Formula, System, Method, Remark, Indium-115 quadrupolar coupling C_Q [MHz]
low-density amorphous InGaZnO₄ (5.53 g/cm³), "In atom (bonded to 6 O at 2.08 to 2.55 Å), quenched structure 1, no defects", HSE06 on r2SCAN geometries, "such values missed their lab check, which had only other elements; a learned potential made the glass", -235